Calculated properties

WC run on Cd2Zn2Se3Te (Pm) finished: direction-averaged hole mass m_h (harmonic mean) = 0.167 mₑ
r2SCAN run on ordered Mg0.5Hg0.25Zn0.25S (I-42m) finished: direction-averaged hole mass m_h (harmonic mean) = 0.502 mₑ
SCAN+rVV10 run on RbGaGeBr2Cl4 (C2) finished: direction-averaged hole mass m_h (harmonic mean) = 3.045 mₑ
SOGGA run on ordered Hg0.25Zn0.75S0.75Se0.25 (R3m) finished: direction-averaged hole mass m_h (harmonic mean) = 0.275 mₑ
TASK run on GaBr2I (C2/m) finished: direction-averaged hole mass m_h (harmonic mean) = 2.514 mₑ
r2SCAN run on Bi6O8S (R-3) finished: direction-averaged hole mass m_h (harmonic mean) = 1.609 mₑ, modulus of rigidity (Hill average) = 22.18 GPa, Young's modulus E in the Hill approximation = 47.27 GPa, C11 = 57.80 GPa, C12 = -6.50 GPa, C13 = 3.18 GPa
LDA run on ordered YTlS0.5Se1.5 (P3m1) finished: direction-averaged hole mass m_h (harmonic mean) = 0.285 mₑ
LDA run on Ca2PbTe3 (P-3m1) finished: direction-averaged hole mass m_h (harmonic mean) = 0.258 mₑ
MVS run on LuTaO4 (Cmcm) (remark: doubtful) finished: direction-averaged hole mass m_h (harmonic mean) = 2.336 mₑ
rev-vdW-DF2 run on GeGaAsSe (P3m1) (remark: doubtful: the gap is so narrow that the bands may be inverted) finished: direction-averaged hole mass m_h (harmonic mean) = 0.176 mₑ
PBEsol run on Cs2MgTiTe4 (I-42m) (remark: doubtful) finished: direction-averaged hole mass m_h (harmonic mean) = 1.288 mₑ
vdW-DF3-opt1 run on Ba3As2P (P-62m) finished: direction-averaged hole mass m_h (harmonic mean) = 0.678 mₑ
r2SCAN+D3(BJ) run on BaCdO2 (P3121) (remark: doubtful) finished: direction-averaged hole mass m_h (harmonic mean) = 4.071 mₑ
LDA run on Ca3Se2Te (P-3m1) finished: direction-averaged hole mass m_h (harmonic mean) = 0.368 mₑ
PBEsol run on In3BP3Sb (Amm2) finished: direction-averaged hole mass m_h (harmonic mean) = 0.082 mₑ, modulus of rigidity (Hill average) = 36.00 GPa, Young's modulus E in the Hill approximation = 92.19 GPa, ν (Hill average) = 0.280, H_V (empirical estimate) = 5.436 GPa
r2SCAN+SOC run on Au2SiSe3 (Cc) finished: direction-averaged hole mass m_h (harmonic mean) = 0.620 mₑ